Simulation summary

According to SevenNet-0 (machine-learned potential), Li₂NbOsO₆ (R3) has an elastic constant C44 of 82.76 GPa.
According to SevenNet-l3i5+D3(BJ) (machine-learned potential), Sc₂InAlO₆ (P6̄m2) has an elastic constant C44 of 79.44 GPa, a Poisson's ratio (Hill average) of 0.335, a longitudinal speed of sound in a polycrystal of 7.531 km/s, a transverse speed of sound in a polycrystal of 3.753 km/s and an elastic Debye temperature of 550.5 K.
According to SevenNet-0+D3(BJ) (machine-learned potential), MoSeTe (R3m) has an elastic constant C44 of 10.34 GPa and a Poisson's ratio (Hill average) of 0.344.
According to PET-OMat-S (machine-learned potential), RuFe₃C₄ (R3) has an elastic constant C44 of 100.6 GPa, a Poisson's ratio (Hill average) of 0.257, a longitudinal speed of sound in a polycrystal of 6.924 km/s, a transverse speed of sound in a polycrystal of 3.958 km/s and an elastic Debye temperature of 632.4 K.
According to PET-OMat-S (machine-learned potential), Pt₂GaAl₂ (P3m1) has an elastic constant C44 of 66.30 GPa.
At the PET-OMAD-S (machine-learned potential) level, Sn₃Pb₆Si (R3m) shows an elastic constant C44 of 11.38 GPa.
According to EAM (force field), CuCo₂Ni (P4/mmm) has an elastic constant C44 of 105.3 GPa, a Poisson's ratio (Hill average) of 0.320, a longitudinal speed of sound in a polycrystal of 5.412 km/s, a transverse speed of sound in a polycrystal of 2.784 km/s and an elastic Debye temperature of 414.5 K.
At the SevenNet-0 (machine-learned potential) level, LaBiAl₂O₆ (P3̄m1) shows an elastic constant C44 of 100.6 GPa.